Computed values

At the PBEsol level, AlBaSiH (space group P3m1) shows a formation energy from the elements of -0.48 eV atom⁻¹.
According to PBEsol, the point defect Rh_{Co}⁰ in CoRh (space group P6̄m2) (36-atom supercell at +2% equibiaxial strain parallel to (0001), Co-rich growth conditions) has a ΔEf of -0.29 eV.
At the PBE level, Y3NbO7 (space group Cmcm) (remark: doubtful) shows an average electron effective mass of 1.88 m_e.
According to SevenNet-l3i5 (machine-learned potential), the (110) TaYBa₂O₆ surface (space group Fm3̄m) (d_slab = 6.0 Å) has a surface formation energy of 1.16 J/m2.
According to r2SCAN, the (100) surface of Cu2TlTe2 (space group I4/mmm) (3.9 Å film) has a density of states N(E) averaged over approximately EF ± 0.2 eV of 0.435 states/eV per atom.
When NiMg2 (P6222) is measured, the formation enthalpy is -51.9 kJ/mol. At the RPBE level, hexagonal NiMg₂ (remark: doubtful: it includes the strain energy of another functional's geometry) shows a formation energy from the elements of -0.16 eV atom⁻¹.
At the PBEsol level, Sn2SiGeO8 (space group Immm) shows an average electron effective mass of 0.23 m_e.
According to LDA, ordered InAl₀.₅Ga₀.₅MgO₄ (space group Pm) has an average electron effective mass of 0.25 m_e.